MoTeSe on WSe2 by r2SCAN+rVV10 with HSE06 band edges → electron barrier from the lower sheet into the upper -0.628 eV
vertical WSSe/MoSSe heterostructure of monolayers by r2SCAN+rVV10 with HSE06 band edges → electron barrier from the lower sheet into the upper 0.321 eV